First-principles data

DD-RSH-CAM run on Si2ON2 (Cmc21), Mo on Si's site finished: zero phonon line (electron capture at charge +1) = 5.14 eV, relaxation energy (electron capture at charge +1) = 1.00 eV, mean phonon energy (electron capture at charge +1) = 115 meV, lower bound on the Huang Rhys factor (electron capture at charge +1) = 8.6, classical barrier to nonradiative capture (electron capture at charge +1) = 4.31 eV, emission peak if radiative (electron capture at charge +1) = 4.14 eV
ωB97M-V//ωB97X-D3(BJ) run on dissociative ionization of gaseous YCl₃(C₂H₄) to YCl₃⁺ + C₂H₄ + 2e⁻ by electron impact (remark: not checked against measurements) finished: thermochemical threshold energy at 0 K = 11.41 eV
PBE0-D3(BJ) run on gas-phase reaction BiH2(OiPr) → BiH2(OH) + propene (remark: not checked against measurements) finished: activation enthalpy at 298 K (one step) = 232.7 kJ/mol, activation entropy at 298 K and 1 bar (one step) = 8 J/(mol K)
r²SCAN molecular dynamics run on SiGe (F-43m), recoiling Ge atom, bonded to 4 Si, 144-atom cell at 0 K, kicked along [1 0.08 0.09], 55° from pointing at a bonded neighbour, on a line that passes 1.4 Å from the Si atom 4.4 Å ahead, one trajectory after a recoil of 20.6 eV finished: potential energy over the perfect crystal's (at 59.36 fs) = 11.63 eV, potential energy over the perfect crystal's (at 88.63 fs) = 12.96 eV, potential energy over the perfect crystal's (at 132.4 fs) = 16.90 eV, potential energy over the perfect crystal's (at 196.99 fs) = 15.51 eV, potential energy over the perfect crystal's (at 297.48 fs) = 13.59 eV, potential energy over the perfect crystal's (at 446.68 fs) = 11.85 eV
rev-vdW-DF2 run on CH₃C adsorbate layer on the Si termination of ZrSi₂(021) (axis convention c < a < b), periodic surface cell of 0.92 square nanometres finished: work function (1.1 per nm²) = 4.56 eV, mean Bader charge per adsorbate (1.1 per nm²) = -1.70 e, work function (2.2 per nm²) = 4.28 eV, mean Bader charge per adsorbate (2.2 per nm²) = -1.70 e, work function (3.3 per nm²) = 4.01 eV, mean Bader charge per adsorbate (3.3 per nm²) = -1.70 e
HSE run on t-ZrO₂:Al (P42/nmc) with 12.5% Al on the cation sublattice and 3.12% charge-compensating V_O on the O sublattice, relaxed lattice parameters and positions (zero stress), one Zr₂₈Al₄O₆₂ SQS, no configurational averaging (remark: not checked against measurements; the tetragonal cell is distorted, and is tetragonal only on average) finished: calculated band gap (counting any defect levels) = 5.48 eV
B2GP-PLYP-D3(BJ)//ωB97X-D3(BJ) run on the gas-phase dissociative electron attachment e⁻ + MoCl3(NCMe) → MoCl2(NCMe)⁻ + Cl, NCMe: acetonitrile (remark: not checked against measurements; a ground state's spin is unsure) finished: thermochemical threshold energy at 0 K = 1.33 eV
transition-state theory on rev-vdW-DF2//r²SCAN+rVV10 run on non-crystalline SiO₂ with 4.1 surface OH groups per square nanometer, reaction O-H* + HfCl4 → O-HfCl3* + HCl at a full inhibitor layer of pivalic acid (bound by tBuCOOH + OH* → C5H9O2* + H2O; 2.8 per nm²), less one molecule per cell,, A = 1.45 nm², P = 10 Pa (remark: not checked against measurements; one patch of a glass that a learned potential made; the slab has a lower form; with estimated vibrations) finished: log10 of the net rate per site in s⁻¹, ignoring competing reactions (150 °C) = 4.1, log10 of the net rate per site in s⁻¹, ignoring competing reactions (250 °C) = 3.6, log10 of the net rate per site in s⁻¹, ignoring competing reactions (350 °C) = 3.0
LDA on r²SCAN+rVV10 geometries run on substrate-free film of 11 cation planes cut parallel to (210) from a halite-type MgO crystal (Fm-3m), uncovered surfaces (remark: not checked against measurements) finished: surface energy (mean of both faces) = 1.94 J/m2, energy relative to the bulk rock salt (Fm-3m) phase = 431.9 meV per cation, magnitude of the difference between its faces' vacuum levels = 0.00 eV
BEEF-vdW on rev-vdW-DF2 geometries run on unmodified ruthenium (0001), ordered monolayer of the thiol C10H5F17S (R-SH → RS* + ½ H2, R = 1H,1H,2H,2H-perfluorodecyl) (remark: this kind of calculation missed its lab check) finished: packing density with the lowest energy per molecule (out of 2.27, 2.65 and 3.17) = 2.65 molecules/nm²
HSE06 on r²SCAN geometries run on amorphous In-Zn-O with In:Zn = 1:1, Zn atom (bonded to 4 O; 2.07 Å from the defect) at an O vacancy (charge +2; the missing O was bonded to 3 In and 1 Zn; nearest metals Zn at 2.1 Å, In at 2.4 Å, In at 2.6 Å, In at 2.7 Å and Zn at 2.8 Å) (remark: such values missed their lab check; a learned potential made the glass) finished: quadrupole coupling C_Q of ⁶⁷Zn = 19.9 MHz
DFT-LDA run on Yb-doped wurtzite AlN with Yb on 16.7% of cation sites, unstressed single-domain crystal, disorder represented by a single Al₄₀Yb₈N₄₈ quasirandom cell (remark: the same calculation in r2SCAN+rVV10 missed its lab check) finished: piezoelectric constant d33 = 11.8 pm/V, piezoelectric constant d31 = -4.8 pm/V, piezoelectric constant d15 = -3.8 pm/V, piezoelectric constant d33,f of a clamped film (along c) = 7.32 pm/V
r²SCAN molecular dynamics run on bare (100) face of W, one impact of a neutral 8 eV He atom, incident along the normal, on a line that passes 0.19 Å from W 1.5 Å below the top and 0.21 Å from W 4.7 Å below the top, slab at 0 K, depths below the host's highest atom, negative above it (remark: one trajectory, not a mean) finished: gain in potential energy (at 22.7 fs) = 5.22 eV, gain in potential energy (at 27.7 fs) = 2.90 eV, gain in potential energy (at 31.8 fs) = 1.62 eV, gain in potential energy (at 35.5 fs) = 0.67 eV, gain in potential energy (at 42.5 fs) = 0.29 eV, gain in potential energy (at 46 fs) = 0.28 eV
PBEsol ΔSCF on r²SCAN+rVV10 geometries run on bare, unpassivated (101̄0) AlN, C atom (in CH3O; bonded to 3 H and O) of reacted MeOH (split into CH3O (on Al) and H (on N)), θ = 1.08 nm⁻² (remark: not checked against measurements; other products may be lower) finished: core-level C 1s binding-energy shift (relative to C bonded to 3 H and O in gaseous MeOH) = -2.10 eV
RPBE on rescaled r²SCAN geometries run on AlNi (Pm3̄m, No. 221), self-supporting film (orientation (110), thickness 1.21 nm), thickness: 6 atomic layers, top-side adsorbate: ordered O at 8.6 atoms/nm², temperature: 300 K, transport direction: [001] (remark: not checked against measurements) finished: ballistic conductance per width = 11.6 G₀/nm, ballistic conductance per cross-sectional area = 0.725 ×10¹⁵ S/m², ratio to the bulk's ballistic conductance per area = 0.751, ratio to the bulk's conductivity (at the same constant relaxation time) = 0.554, ratio to the clean film's ballistic conductance (along the same crystal direction) = 0.745
r²SCAN run on amorphous In-Ga-Zn-O (In:Ga:Zn = 2:1:2), O atom (neighbours Ga at 1.83 Å (which has 3 O), In at 2.22 Å (5 O), In at 2.37 Å (6 O), In at 2.46 Å (6 O); 3.32 Å from the defect) at an O vacancy (charge +1; the missing O was bonded to 1 In and 2 Ga; nearest metals Ga at 1.7 Å, Ga at 1.9 Å, In at 2.6 Å, Ga at 3.1 Å and Zn at 3.4 Å) (remark: not checked against measurements; a learned potential made the glass; this form is never the stable one in HSE06) finished: isotropic ¹⁷O hyperfine coupling = -40.5 MHz, principal ¹⁷O hyperfine value (smallest in size) = -27.8 MHz, principal ¹⁷O hyperfine value (middle in size) = -28.0 MHz, principal ¹⁷O hyperfine value (largest in size) = -65.7 MHz
r²SCAN-D4//ωB97X-D3(BJ) run on gas-phase dissociative electron attachment e⁻ + nPrCOOH → CH3CH2CH2CO⁻ + OH, parent molecule: butyric acid (remark: not checked against measurements) finished: thermochemical threshold energy at 0 K = 4.25 eV
ωB97M-V//ωB97X-D3(BJ) run on gas-phase ion-pair formation e⁻ + Si(vinyl)F → Si(vinyl)⁺ + F⁻ + e⁻ (remark: not checked against measurements) finished: thermochemical threshold energy at 0 K = 9.58 eV
a mean-field microkinetic model on r²SCAN+rVV10//rev-vdW-DF2 (worse than guessing on published processes) run on TiI₄/purge/Si₂H₆/purge sequence for thermal ALD of TiSi₂ on Si-terminated C49-TiSi₂(021) (cell with a < c < b), doses: 10 Pa for 2 s then 100 Pa for 10 s, with 5 s purges (remark: this model missed its lab check; some by-products' volatility is assumed) finished: lowest temperature of the ALD window (scanned from 50 to 400 °C) = 300 °C, highest temperature of the ALD window (scanned from 50 to 400 °C) = 400 °C
r²SCAN ΔSCF run on amorphous In-Zn oxide (In:Zn = 1:5), In atom (neighbours O at 2.06, 2.08, 2.10, 2.16 and 2.18 Å; nearest metal Zn at 2.90 Å; 2.93 Å from the defect) at an O vacancy (charge +2; the missing O was bonded to 3 In; nearest metals In at 2.1 Å, In at 2.3 Å, In at 2.9 Å, Zn at 2.9 Å and Zn at 3.1 Å) (remark: not checked against measurements; a learned potential made the glass; includes a lasting rearrangement of the glass; without the cell's charged background, about 0.2 eV higher per unit of positive charge) finished: core-level In 3d binding-energy shift (relative to its element's mean in the defect-free film) = -0.44 eV
RPBE//rev-vdW-DF2 run on *CH₃C(CH₂)N → *CH₃C(CH)N + *H over Mo(321) finished: activation barrier from the adsorbed reactant = 0.46 eV
RPBE run on Rh_5/TaC(100) (clean surface), most stable configuration found, no reaction with the surface (remark: the same calculation in r2SCAN+rVV10 missed its lab check; a larger cell may hold a lower, longer shape) finished: binding energy per atom against isolated adatoms (positive if bound) = 0.36 eV, energy to detach one atom as an isolated adatom = 0.46 eV, energy per atom relative to the bulk metal = 0.39 eV, binding energy per atom against free atoms (positive if bound) = 4.59 eV, energy to split into adsorbed clusters of 3 and 2 atoms = 0.39 eV
scalar-relativistic ωB97M-V run on an isolated pair of neutral H and He atoms, lowest electronic state found, classical scattering by the repulsive part of the potential, by centre-of-mass energy (remark: not checked against measurements; a point of its curve is missing) finished: momentum-transfer cross section (at 100 eV) = 0.119 Å²
ωB97M-V/SMD//B3LYP-D4 run on the fourth transition state in the aqueous cleavage of the Si-N bond of SiH(NH2)2-NHSiH3 (a cluster model of hydrogen-rich nitride or polysilazane) by acid hydrolysis with H3O⁺, 3 further explicit waters, etchant at 1 mol/L, associative path; at this point: Si-O forms finished: Si-N Wiberg bond order (bond to the leaving group) = 0.70, intrinsic atomic orbital charge on the central Si = 1.52 e, intrinsic atomic orbital charge on the leaving N = -1.17 e, Si-O Wiberg bond order (forming bond) = 0.14